Simulation summary

Crystal; Symmetry; Functional; Remark; Highest phonon at Γ with LO-TO splitting [cm⁻¹]
spinel zinc gallate; -; r²SCAN0; -; 746
V2AlC MAX phase; P63/mmc; AM05; the same as without the splitting, since it is a metal in AM05; 728